Computed values

bixbyite diindium trioxide (Ia-3), F_O-C_O complex, charge 0, spin 1/2, about C1 symmetry, nucleus: In with 1 C at 2.11 Å and 4 O at 2.14 to 2.28 Å, 2.11 Å from the atom with the most spin
functional: PBEsol on HSE06 geometries
remark: this charge is never the stable one; the isotropic part lacks core polarization
Fermi contact hyperfine parameter a of ¹¹⁵In: -221 MHz
anisotropic ¹¹⁵In hyperfine interaction constant b (A∥ = a + 2b): 8.86 MHz

hexagonal La2O3 (P-3m1), Si on La's site next to a vacancy of O, charge +3, at a 4-fold site of O, 6-fold site of O and a 4-fold site of O, C1 symmetry
functional: r2SCAN
average Si–O bond length over 4 bonds to the defect Si: 1.666 Å
total spin moment m_spin: 0 μ_B

hafnon (hafnium(IV) silicate), Si_Hf-F_O complex, charge +1, atom: Si with 5 O at 1.70 to 1.99 Å and 1 Si at 2.55 Å, part of the defect
functional: PBEsol ΔSCF on r2SCAN geometries
remark: such values missed their lab check; the frozen core may make Si's shifts 10 to 20% too large
EB(Si 2p) − EB(Si 2p, perfect crystal): 2.52 eV

addition reaction MoO2Cl2 + HCOOH → MoO(HCOO)(OH)Cl2 in the gas phase
functional: transition-state theory with Eckart tunneling on ωB97M-V//ωB97X-D3(BJ)
remark: not checked against measurements; may be far slower at low pressure
common logarithm of the limiting high-pressure reaction probability per collision at 100 °C: -8.0
common logarithm of the limiting high-pressure reaction probability per collision at 200 °C: -7.6
common logarithm of the limiting high-pressure reaction probability per collision at 300 °C: -7.2
common logarithm of the limiting high-pressure reaction probability per collision at 400 °C: -7.0

o-hafnium(IV) oxide (Pca21), Si_Hf-Sc_Hf complex, in its lowest form at each charge
functional: HSE06
remark: the pair may not be bound; the supercell may bias an open shell's anisotropy; not checked against measurements
ε(-2/-3) − E_VBM at ΔV/V = -1.5% (hydrostatic): 5.386 eV
ε(-2/-3) − E_VBM at ΔV/V = +1.5% (hydrostatic): 5.156 eV
ε(-2/-3) − E_VBM at -2% biaxial (001) strain: 5.552 eV
ε(-2/-3) − E_VBM at +2% biaxial (001) strain: 4.967 eV
Fermi level above EV at which the stable charge state changes between -2 and -3, at -1% strain under uniaxial stress along [100]: 5.290 eV
Fermi level above EV at which the stable charge state changes between -2 and -3, at +1% strain under uniaxial stress along [100]: 5.229 eV

surface step CH2NH* → CH2* + NH* on aluminum/copper-terminated θ-CuAl2(101)
functional: RPBE//rev-vdW-DF2
energy barrier for the surface reaction from the adsorbed initial state: 1.34 eV
apparent activation barrier, referenced to the gas-phase reactant: 0.39 eV

Hf2Si2O5N2 glass, reaction Hf-O + NH3 → Hf-NH2 + H-O of one molecule with one Hf-O bond, at one 2.24 Å bond picked for a low transition state, with the attacked Hf bonded to 6 O, and the leaving O to 1 Si and 2 Hf at angles of 98° and 142° to the bond, with the molecule beside it, before it reacts
functional: r2SCAN+rVV10
remark: a learned potential made the glass; other bonds change too
d(Hf–O) between the attacked and leaving atoms: 2.80 Å
Hf–N_mol distance at the attacked Hf: 2.97 Å
interatomic distance between the reacting molecule's N and the migrating H: 1.05 Å
leaving O–transferred H separation: 1.67 Å

amorphous indium gallium zinc oxide with an atomic ratio of In:Ga:Zn = 10:1:1, O atom (bonded to 4 In; 3.83 Å from the defect) at an O vacancy holding one H (charge -1; as H on metal; the missing O was bonded to 3 In and 1 Ga; nearest metals In at 1.8 Å, Ga at 1.9 Å, In at 2.4 Å, In at 2.8 Å and In at 3.4 Å)
functional: r2SCAN
remark: not checked against measurements; a learned potential made the glass; it may ionize in a larger cell; metals trap two of the electrons, and in HSE06 such forms are almost never as stable as charge +1; without the cell's charged background, about 0.2 eV higher per unit of positive charge; with the core hole its sign may differ
initial-state O 1s core-level shift (CLS) from the mean O binding energy in the defect-free film: 0.24 eV
initial-state O 1s core-level shift (CLS) from the same atom's binding energy in the pristine structure: -0.08 eV

vapor-phase conversion of SnHCl3 and SiH4 into SnH2Cl2 and SiH3Cl by exchange of ligands
functional: transition-state theory with Eckart tunneling on ωB97M-V//ωB97X-D3(BJ)
remark: not checked against measurements
common logarithm of the high-pressure limiting rate coefficient in cm³ molecule⁻¹ s⁻¹ at 100 °C: -33.1
common logarithm of the high-pressure limiting rate coefficient in cm³ molecule⁻¹ s⁻¹ at 200 °C: -28.9
common logarithm of the high-pressure limiting rate coefficient in cm³ molecule⁻¹ s⁻¹ at 300 °C: -26.0
common logarithm of the high-pressure limiting rate coefficient in cm³ molecule⁻¹ s⁻¹ at 400 °C: -24.0

N on Si's site near the interface of SiO2 on Si(001), 2.9 Å into the Si from interface 2, at a site bonded to 4 Si, Fermi level at the VBM of Si, against N2 molecules and Si
functional: r2SCAN
remark: one site in one model; not checked against measurements
formation energy of the defect with charge q = +1: 1.44 eV
formation energy of the defect with charge q = 0: 1.37 eV
formation energy of the defect with charge q = -1: 2.03 eV

bare NiAl(110) surface, ordered monolayer of the carboxylic acid C7H5F9O2 (R-COOH → RCOO* + ½ H2, R = 1H,1H,2H,2H-perfluorohexyl), 3.46 molecules per nm², 2 per cell
functional: rev-vdW-DF2
remark: this kind of calculation missed its lab check
d_SAM (top uncoated-surface atom to top adsorbate atom, excl. H): 9.9 Å

zinc-blende InP (F-43m), Se on P's site next to a vacancy of In, charge -1, spin 1/2, about Cs symmetry, nucleus: In with 4 P at 2.55 to 2.57 Å, 2.55 Å from the atom with the most spin
functional: HSE06
local spin population from Voronoi analysis: 0.002 electrons
s-projected spin magnetization within the atom's PAW sphere: -0.004 electrons
p-orbital spin population in the atom's PAW sphere: -0.007 electrons
d-orbital spin population in the atom's PAW sphere: 0.009 electrons